With r2SCAN+rVV10 with HSE06 band edges, we obtain for Si(110) (Fd3̄m) with a BaZrO₃(100) (Pm3̄m) overlayer, coincidence cell 2 a VBM of BaZrO₃ relative to Si of -2.41 eV and a CBM of BaZrO₃ relative to Si of 1.16 eV.
With r2SCAN+rVV10 with HSE06 band edges, we obtain for Ba₃V₂O₈(011̄2) (R3̄m) with a BaMg₂Sb₂(101̄1) (P3̄m1) overlayer a VBM of BaMg₂Sb₂ relative to Ba₃V₂O₈ of 3.80 eV and a CBM of BaMg₂Sb₂ relative to Ba₃V₂O₈ of -0.374 eV.
With r2SCAN+rVV10 with HSE06 band edges, we obtain for Ag₂BaGeS₄(100) (I4̄2m) with an InSe(0001) (P6̄m2) overlayer a VBM of InSe relative to Ag₂BaGeS₄ of -0.244 eV and a CBM of InSe relative to Ag₂BaGeS₄ of -0.769 eV.
Calculations on Gd₂O₃(110) (Ia3̄) with a CdSe(110) (F4̄3m) overlayer with r2SCAN+rVV10 with HSE06 band edges (remark: 4f levels left out) yield a VBM of CdSe relative to Gd₂O₃ of 1.73 eV and a CBM of CdSe relative to Gd₂O₃ of -2.27 eV.
With r2SCAN+rVV10 with HSE06 band edges, we obtain for Ca₄P₂O(001) (I4/mmm) with a SiO₂(011̄1) (P3₂21) overlayer a VBM of SiO₂ relative to Ca₄P₂O of -4.57 eV and a CBM of SiO₂ relative to Ca₄P₂O of 1.25 eV.
Calculations on P4/nmm PbClF(001) on Imma MgB7(010) with r2SCAN+rVV10 with HSE06 band edges yield a VBM of PbClF relative to MgB₇ of -2.74 eV and a CBM of PbClF relative to MgB₇ of -0.604 eV.
With r2SCAN+rVV10 with HSE06 band edges, we obtain for P63/mmc MoS2(0001) on R-3m NaN3(11-20) a VBM of MoS₂ relative to NaN₃ of 0.0651 eV and a CBM of MoS₂ relative to NaN₃ of -3.72 eV.
With r2SCAN+rVV10 with HSE06 band edges, we obtain for GaN(100) (F4̄3m) with a MgF₂(100) (P4₂/mnm) overlayer, coincidence cell 2 a VBM of MgF₂ relative to GaN of -3.79 eV and a CBM of MgF₂ relative to GaN of 2.84 eV.
Calculations on ZnAl₂Se₄(001) (I4̄) with a NaCl(100) (Fm3̄m) overlayer, coincidence cell 2 with r2SCAN+rVV10 with HSE06 band edges yield a VBM of NaCl relative to ZnAl₂Se₄ of -3.81 eV and a CBM of NaCl relative to ZnAl₂Se₄ of -0.352 eV.
Calculations on ZnGa₂O₄(111) (Fd3̄m) with a Ba₃Nb₂O₈(0001) (R3̄m) overlayer with r2SCAN+rVV10 with HSE06 band edges yield a VBM of Ba₃Nb₂O₈ relative to ZnGa₂O₄ of -1.27 eV and a CBM of Ba₃Nb₂O₈ relative to ZnGa₂O₄ of 0.504 eV.
Calculations on CdTe(110) (F4̄3m) with a MgF₂(110) (P4₂/mnm) overlayer with r2SCAN+rVV10 with HSE06 band edges yield a VBM of MgF₂ relative to CdTe of -5.39 eV and a CBM of MgF₂ relative to CdTe of 2.95 eV.
With r2SCAN+rVV10 with HSE06 band edges, we obtain for MgI₂(0001) (P3̄m1) with a SnS₂(0001) (P3̄m1) overlayer, coincidence cell 2 a VBM of SnS₂ relative to MgI₂ of -0.576 eV and a CBM of SnS₂ relative to MgI₂ of -2.43 eV.
Calculations on Fm-3m KF(100) on Pna21 ZnCl2(100) with r2SCAN+rVV10 with HSE06 band edges yield a VBM of KF relative to ZnCl₂ of -1.18 eV and a CBM of KF relative to ZnCl₂ of 1.65 eV.
With r2SCAN+rVV10 with HSE06 band edges, we obtain for NiWO₄(120) (P2/c) with a Ta₂O₅(100) (C2/c) overlayer a VBM of Ta₂O₅ relative to NiWO₄ of -1.04 eV and a CBM of Ta₂O₅ relative to NiWO₄ of -0.244 eV.
With r2SCAN+rVV10 with HSE06 band edges, we obtain for Sb₂Te₃(0001) (R3̄m) with a ZnTe(111)A (F4̄3m) overlayer, coincidence cell 2 a VBM of ZnTe relative to Sb₂Te₃ of 0.270 eV and a CBM of ZnTe relative to Sb₂Te₃ of 2.09 eV.
With r2SCAN+rVV10 with HSE06 band edges, we obtain for AgAlTe₂(101) (I4̄2d) with a SnS₂(0001) (P3̄m1) overlayer a VBM of SnS₂ relative to AgAlTe₂ of -1.64 eV and a CBM of SnS₂ relative to AgAlTe₂ of -1.32 eV.
With r2SCAN+rVV10 with HSE06 band edges, we obtain for GeAsSe(001) (Pnna) with a ZrO₂(001) (P4₂/nmc) overlayer a VBM of ZrO₂ relative to GeAsSe of -2.02 eV and a CBM of ZrO₂ relative to GeAsSe of 1.40 eV.
With r2SCAN+rVV10 with HSE06 band edges, we obtain for ZnF₂(101) (P4₂/mnm) with a TiO₂(101) (P4₂/mnm) overlayer, coincidence cell 2 a VBM of TiO₂ relative to ZnF₂ of 1.87 eV and a CBM of TiO₂ relative to ZnF₂ of -0.912 eV.
Calculations on BN(110) (F4̄3m) with a TiO₂(101) (I4₁/amd) overlayer with r2SCAN+rVV10 with HSE06 band edges yield a VBM of TiO₂ relative to BN of -1.82 eV and a CBM of TiO₂ relative to BN of -4.01 eV.
With r2SCAN+rVV10 with HSE06 band edges, we obtain for CuAlO₂(112̄0) (P6₃/mmc) with a SiO₂(101̄0) (P3₂21) overlayer a VBM of SiO₂ relative to CuAlO₂ of -2.76 eV and a CBM of SiO₂ relative to CuAlO₂ of 1.60 eV.
Calculations on P63mc BeO(10-10) on I41/amd Mg2NF(001) with r2SCAN+rVV10 with HSE06 band edges yield a VBM of BeO relative to Mg₂NF of -2.33 eV and a CBM of BeO relative to Mg₂NF of 3.59 eV.
With r2SCAN+rVV10 with HSE06 band edges, we obtain for ScN(100) (Fm3̄m) with a SrO(100) (Fm3̄m) overlayer a VBM of SrO relative to ScN of -1.68 eV and a CBM of SrO relative to ScN of 2.17 eV.
Calculations on Mg₂Si(110) (Fm3̄m) with a CuInTe₂(110) (I4̄2d) overlayer with r2SCAN+rVV10 with HSE06 band edges yield a VBM of CuInTe₂ relative to Mg₂Si of -0.286 eV and a CBM of CuInTe₂ relative to Mg₂Si of 0.00708 eV.
Calculations on Zn₂V₂O₇(110) (C2/m) with a MgF₂(100) (P4₂/mnm) overlayer, coincidence cell 2 with r2SCAN+rVV10 with HSE06 band edges yield a VBM of MgF₂ relative to Zn₂V₂O₇ of -2.78 eV and a CBM of MgF₂ relative to Zn₂V₂O₇ of 3.40 eV.